DFT results

diffusion of P atoms along the Σ5 (310) symmetric tilt grain boundary ([001] tilt axis) in bcc Mo by RPBE (remark: the same calculation in r2SCAN missed its lab check) -> solute segregation energy from the preferred site in bulk molybdenum (negative for binding) -1.56 eV